Calculated properties

[optB86b-vdW] Bi3AsSe2 (C2/c), neutral Se vacancy (site 2 of 2), 36-atom cell (remark: doubtful: the cells may differ in a second way, such as a distortion that only some of them made, so their differences needn't come from the stated change): density of electronic states g(E) within roughly 0.4 eV on either side of the Fermi level = 0.311 states/eV per atom
[r2SCAN+SOC] Y5InSe4 (I4/m), neutral In-on-Y antisite (next to 2 In and 4 Se), 30-atom cell: density of electronic states g(E) within roughly 0.4 eV on either side of the Fermi level = 0.345 states/eV per atom
[r2SCAN+SOC] Au5Ag2In6Sb2 (P1), Ge substituting for In (site 4 of 6), 1 in 12: density of electronic states g(E) within roughly 0.4 eV on either side of the Fermi level = 0.313 states/eV per atom
[PBEsol] B2 nickel monoaluminide, Mo_Ni defect, site fraction 1/16: density of electronic states g(E) within roughly 0.4 eV on either side of the Fermi level = 0.486 states/eV per atom
[r2SCAN-L] HfZr2TiN4 (P3m1), neutral N vacancy (next to 3 Hf and 3 Zr), 32-atom cell: density of electronic states g(E) within roughly 0.4 eV on either side of the Fermi level = 0.351 states/eV per atom
[GFN1-xTB (tight binding)] CuTiZrS₄ (Imma): density of electronic states g(E) within roughly 0.4 eV on either side of the Fermi level = 1.432 states/eV per atom
[sX-LDA] Hf₂Ir₆B (Fm3̄m): density of electronic states g(E) within roughly 0.4 eV on either side of the Fermi level = 0.369 states/eV per atom
[r2SCAN] Fe₅Co₃ (R3̄m), Cu_Fe defect (next to 8 Fe), site fraction 1/20: density of electronic states g(E) within roughly 0.4 eV on either side of the Fermi level = 0.333 states/eV per atom, DOS spin polarization near E_F = -16.16 %, total spin moment per cell = 74.61 Bohr magnetons, largest on-site spin moment = 3.023 Bohr magnetons
[PBEsol] Mg₄VN₄ (P4̄3m), C_N defect, with 6.25% carbon: density of electronic states g(E) within roughly 0.4 eV on either side of the Fermi level = 0.301 states/eV per atom, DOS spin polarization near E_F = 72.70 %, total spin moment per cell = 3 Bohr magnetons, largest on-site spin moment = 0.909 Bohr magnetons
[HSE06] Ti₃MoCo₂Ge₃ (Amm2): density of electronic states g(E) within roughly 0.4 eV on either side of the Fermi level = 0.373 states/eV per atom
[mBEEF] Hf₂TaIr (P4/mmm): density of electronic states g(E) within roughly 0.4 eV on either side of the Fermi level = 0.846 states/eV per atom
[HSE06] SrLa₅In₆ (Immm), Sr_La⁰ defect (site 2 of 3), cell size N_atoms = 24: density of electronic states g(E) within roughly 0.4 eV on either side of the Fermi level = 0.523 states/eV per atom
[PBEsol] Cu₂ZnGaTe₄ (I4̄2m), Co_Cu defect, site fraction 1/8: density of electronic states g(E) within roughly 0.4 eV on either side of the Fermi level = 0.424 states/eV per atom, DOS spin polarization near E_F = -2.47 %, total spin moment per cell = 1.994 Bohr magnetons, largest on-site spin moment = 1.661 Bohr magnetons
[PBEsol] Sc₃Mn₂IrSn₃ (Amm2): density of electronic states g(E) within roughly 0.4 eV on either side of the Fermi level = 0.708 states/eV per atom, DOS spin polarization near E_F = -31.74 %, largest on-site spin moment = 2.887 Bohr magnetons
[r2SCAN] Co4Ni3 (P63/m), neutral Ni vacancy, 28-atom cell: density of electronic states g(E) within roughly 0.4 eV on either side of the Fermi level = 0.881 states/eV per atom, DOS spin polarization near E_F = -68.96 %, largest on-site spin moment = 1.997 Bohr magnetons
[r2SCAN] La₆RhP₂S₃ (C2/m), V_S⁰ defect (site 2 of 2), cell size N_atoms = 36: density of electronic states g(E) within roughly 0.4 eV on either side of the Fermi level = 0.565 states/eV per atom